Calculated properties

Within r²SCAN + spin-orbit coupling, Mn$_{2}$CoAl (P4mm, No. 99) is found to have a magnetocrystalline anisotropy constant of -0.11 MJ/m³ and a magnetic anisotropy energy (MAE) of -0.011 meV per magnetic atom.

Within r²SCAN+U shifted to the HSE06 gap, FrCuMnF$_{6}$ (P$\bar{1}$, No. 2) is found to have a photon energy hν at the 1 per micron onset of direct absorption of 3.57 eV, a theoretical onset–gap separation (E$_{onset}$ − E$_{gap}$) of 0.08 eV, a photon energy hν at the 10 per micron onset of direct absorption of 4.09 eV, a linear absorption coefficient (direct transitions, 589 nm) of 0.00 per μm and a maximum theoretical PV efficiency for a 0.5-micrometer-thick absorber (direct absorption only) of 0.9 %.

Within r²SCAN+rVV10 with HSE06 band edges, a GaTe/PbI$_{2}$ heterobilayer is found to have an E$_{c}$(GaTe) - E$_{c}$(PbI$_{2}$) of 0.802 eV.

a Bi$_{2}$Te$_{3}$/MoSi$_{2}$N$_{4}$ heterobilayer was studied in HSE06 with a spin-orbit shift, where its theoretical band gap E$_{g}$ of MoSi$_{2}$N$_{4}$ equals 2.396 eV and its theoretical band gap E$_{g}$ of Bi$_{2}$Te$_{3}$ equals 0.439 eV.

MoO$_{3}$ (P6$_{3}$, No. 173) was studied in r²SCAN, where its u$_{rms}$ of Mo along c at 298 K equals 0.057 angstrom, its u$_{rms}$ of Mo perpendicular to c at 298 K equals 0.073 angstrom, its u$_{rms}$ of O along c at 298 K equals 0.085 angstrom and its u$_{rms}$ of O perpendicular to c at 298 K equals 0.091 angstrom.

Within r²SCAN, Na$_{5}$Eu$_{4}$Si$_{4}$O$_{16}$F (I$\bar{4}$, No. 82) (T = 300 K) is found to have a frequency ω at which the normalized cumulative κ$_{L}$ of 100 nm grains reaches 50% of 52 cm⁻¹.

the AlGaN$_{2}$ (10$\bar{1}$0)/Mo$_{3}$Si interface was studied in r²SCAN with HSE06 band edges (remark: this method failed its lab check), where its Schottky barrier Φ$_{n}$ equals 1.91 eV and its Schottky barrier Φ$_{p}$ equals 2.27 eV.

Within r²SCAN, La$_{4}$Pt$_{9}$Al$_{24}$ (P$\bar{1}$, No. 2) is found to have a number of electrons per f.u. not assigned to any atom of 2.29.

Within r²SCAN + spin-orbit coupling, La3MnInS7 (P63) is found to have a magnetocrystalline anisotropy constant of -0.058 MJ/m³ and a magnetic anisotropy energy (MAE) of -0.10 meV per magnetic atom.

Within r²SCAN+rVV10, I41md NbP(001) on F-43m InSb(100) is found to have an interfacial dipole energy of 0.57 eV.

IrCu$_{7}$Zn$_{3}$ (Cm, No. 8) was studied in r²SCAN, where its V$_{zz}$(Ir) equals -4.46 ×10²¹ V/m², its (V$_{xx}$ − V$_{yy}$)/V$_{zz}$ at the Ir site equals 0.74, its absolute value of eQV_zz/h at the iridium nucleus equals 87.9 MHz and its highest-frequency Ir NQR line equals 47.8 MHz.

Within r²SCAN with HSE06 band edges, a Ba self-interstitial in hexagonal BaTiO$_{3}$ (remark: The perfect crystal gains by a distortion that a defect or a carrier set off in another calculation, so it is probably unstable at 0 K, and these numbers are for the undistorted form) is found to have a (2+/+) level relative to the valence band maximum of 3.04 eV and a (2+/+) level's depth below the conduction band minimum of 0.27 eV.

Within r²SCAN + spin-orbit coupling, KSmTe2 (R-3m) is found to have an intrinsic thermopower at 600 K of -14 μV K⁻¹.

CaMg14CrO16 (Pmmm) was studied in r²SCAN + spin-orbit coupling, where its μ$_{orb}$ of Cr (spins ∥ a) equals -0.017 μ_B.

Within r²SCAN, MgMo$_{2}$O$_{7}$ (P2$_{1}$/c, No. 14) (T = 300 K) is found to have a median phonon group velocity (heat-carrying modes, κ$_{max}$ direction) of 1.5 km/s and a median lifetime of heat-carrying phonons along the direction of highest thermal conductivity of 2.0 ps.

The 197Au Mössbauer resonance in Ag$_{4}$AuZn$_{10}$ (C2/m, No. 12) was studied in r²SCAN, where its ΔE$_{Q}$(Au) equals 1.91 mm/s, its V$_{zz}$(Au) equals 17.9 ×10²¹ V/m² and its (V$_{xx}$ − V$_{yy}$)/V$_{zz}$ at the Au site equals 0.22.